Pd(111) on LaGaO3(120) (orthorhombic perovskite structure) was studied in r²SCAN+rVV10 with HSE06 band edges, where its electron barrier equals 2.98 eV.